Computed values

## gaseous GeF(NH2)3⁺, doublet, cation of: triaminofluorogermane
ωB97X-D3(BJ) results
lowest Hirshfeld spin population on one amido ligand: 0.00
highest Hirshfeld spin population on one amido ligand: 0.50

## gaseous SiF(NH2)3⁺, doublet, cation of: triaminofluorosilane
ωB97X-D3(BJ) results
lowest Hirshfeld spin population on one amido ligand: 0.00
highest Hirshfeld spin population on one amido ligand: 0.49